Calculated properties

We ran HSE06 on r²SCAN geometries on an O atom (neighbours Zn at 2.07 Å (which has 4 O), In at 2.10 Å (5 O), In at 2.18 Å (5 O), In at 2.32 Å (4 O); 2.56 Å from the defect) at an O vacancy (charge +1; the missing O was bonded to 2 In, 1 Ga and 1 Zn; nearest metals Zn at 2.2 Å, In at 2.3 Å, In at 2.3 Å, Ga at 2.5 Å and Zn at 3.3 Å) in amorphous InGaZnO4 (remark: a learned potential made the glass; the structure isn't a minimum in HSE06; it may ionize in a larger cell; this form is never the stable one in HSE06) and found that its net s spin on the atom (in its PAW sphere) is 0.011 electrons and its net p spin on the atom (in its PAW sphere) is 0.050 electrons.